AlSCl, neutral Cl-on-S antisite in a sheet, 36-atom cell
functional: HSEsol
remark: doubtful: the step to a band edge, which was taken from another method's bands, may not hold here
valence band maximum below the vacuum level: 4.28 eV